Crystal & Symmetry & Case & experiment & Theory & Remark & Result \\
\hline
Mg2Ta2O7 & C2/m & -1.5% uniaxial strain along [100] & - & PBEsol & - & reciprocal of the direction-averaged inverse hole effective mass 1.616 m_e; median energy of optical excitations 8.398 eV; strain energy 1.455 meV per atom; axial stress under uniaxial loading (tensile positive) -2.267 GPa \\
gallium dibromide & Cm, #8 & at the lattice parameters of GaI$_{2}$ & - & r2SCAN+rVV10 & - & mean NN distance 2.442 Å; mean first-shell distance at the Br site 2.351 Å \\
Si$_{5}$CSn$_{4}$ & R3m, #160 & at 1.5 GPa & - & PBEsol & - & volume 22.8 Å^3/atom \\
strontium hafnium nickel oxide (Sr$_{2}$HfNiO$_{6}$) & P4/mmm, #123 & - & - & PET-OMat-S (machine-learned potential) & - & elastic stiffness coefficient c$_{44}$ 58.11 GPa; VRH Poisson's ratio 0.263; aggregate compressional wave velocity V$_{P}$ 6.005 km/s; speed of sound (shear waves, polycrystal) 3.408 km/s; Debye temperature Θ$_{D}$ from the average sound velocity 479.1 K \\
InSc4N5 & I4/m & +1.5% biaxial strain in the (001) plane, other dimensions held & - & PBEsol & - & reciprocal of the direction-averaged inverse hole effective mass 0.432 m_e; strain energy 7.148 meV per atom; mean in-plane stress σ$_{∥}$ (positive = tensile) 6.687 GPa \\
titanium palladium silicide (TiPdSi) & P6$_{3}$mc, #186 & - & - & MACE-MPA-0 (machine-learned potential) & doubtful: it relaxed to a cell whose proportions differ from the given one's by over 8% & Debye temperature Θ$_{D}$ from the average sound velocity 365.7 K \\
Ti2Co3NiSiGe3 & P1 & +1% uniaxial strain along [100] & - & r2SCAN & - & volume 13.5 Å^3/atom \\
nickel niobium oxide (NiNbO$_{3}$) & R-3c, #167 & - & - & r2SCAN & - & computed band gap 0.00 eV \\
Ag$_{2}$CaSiS$_{4}$ & Pmn2$_{1}$, #31 & - & - & SCAN & - & median energy of optical excitations 6.277 eV \\
CdZnSeTe & Pmm2, #25 & - & - & r2SCAN & - & computed lowest direct bandgap 1.034 eV \\
uranium nickel phosphide (UNiP$_{2}$) & P4/nmm, #129 & biaxial ε$_{∥}$ = +1.5%, (001) plane & - & PBEsol & - & unit cell dimension a 3.751 Å; length of lattice vector c 8.794 Å; mass density 9.628 g/cm³; mean NN distance 2.521 Å; min. U–1NN distance 2.806 Å; maximum distance from U to its first-shell neighbors 2.975 Å \\
intermetallic Ru$_{4}$AuGa$_{5}$ & P4/mmm, #123 & - & - & PET-MAD-S 1.6 (machine-learned potential) & - & elastic stiffness coefficient c$_{44}$ 48.47 GPa; VRH Poisson's ratio 0.327; aggregate compressional wave velocity V$_{P}$ 4.752 km/s; speed of sound (shear waves, polycrystal) 2.411 km/s; Debye temperature Θ$_{D}$ from the average sound velocity 333.7 K \\
tantalum zinc nitride (Ta$_{3}$ZnN) & Cmcm, #63 & at 4 GPa & - & PBEsol & - & mean density of states in a window of roughly ±0.2 eV centred on E$_{F}$ 0.392 states/eV per atom \\
Hf$_{2}$Zr$_{2}$Se$_{7}$Te & Cm, #8 & under uniaxial strain of +2% in the [001] direction, other dimensions fixed & - & HSE12s & - & computed lowest direct bandgap 0.415 eV \\
C22H12O2 & P1 & - & - & r2SCAN0 & - & computed band gap 2.72 eV \\
Li$_{2}$HgSnS$_{2}$Se$_{2}$ & Fmm2, #42 & - & - & GW (G₀W₀@r2SCAN) & - & computed band gap 2.31 eV \\
Bi$_{2}$AsSeCl & I-4m2, #119 & at 2 GPa & - & PBEsol & - & volume 26.0 Å^3/atom \\
W2Fe6SiGe3 & I4mm & -1.2% biaxial strain in the (001) plane & - & PET-OMAD-S (machine-learned potential) & - & strain energy 4.037 meV per atom; mean in-plane stress σ$_{∥}$ (positive = tensile) -4.636 GPa \\
PtNi2CuTi4 & P4mm & on the lattice of PtNi2CuAl4 & - & r2SCAN & - & mean density of states in a window of roughly ±0.2 eV centred on E$_{F}$ 1.253 states/eV per atom; elastic stiffness coefficient c$_{11}$ 232.9 GPa; elastic stiffness coefficient c$_{12}$ 271.6 GPa; elastic stiffness coefficient c$_{13}$ 281.3 GPa; elastic stiffness coefficient c$_{33}$ 247.5 GPa; elastic stiffness coefficient c$_{44}$ 71.56 GPa \\
8H-SiC & P63mc & +1.8% shear strain between [11-20] and [1-100] & unstrained SiC (3C, F-43m): smallest direct gap = 6.0 eV (298 K) & GW (G₀W₀@HSE06) & - & computed lowest direct bandgap 3.985 eV; median energy of optical excitations 8.809 eV \\
Zr$_{2}$N$_{2}$Te & Immm, #71 & biaxial ε$_{∥}$ = +3%, (001) plane & - & r2SCANh & - & computed band gap 0.97 eV \\
W$_{2}$TiS$_{5}$Te & Cm, #8 & biaxial ε$_{∥}$ = -0.5%, (001) plane & - & HSE06+D3 & - & computed lowest direct bandgap 0.846 eV; strain energy 0.470 meV per atom; mean in-plane stress σ$_{∥}$ (positive = tensile) -0.572 GPa \\
Sn2Si5C6Ge & R3m & at 5 GPa & - & PBEsol & - & mean density of states in a window of roughly ±0.4 eV centred on E$_{F}$ 0.106 states/eV per atom \\
KLaBr4 & P4/mmm & - & - & LDA+SOC & - & G$_{H}$ 12.84 GPa; Hill-averaged Young's modulus 33.76 GPa; elastic stiffness coefficient c$_{11}$ 57.21 GPa; elastic stiffness coefficient c$_{12}$ 35.35 GPa; elastic stiffness coefficient c$_{13}$ 14.91 GPa \\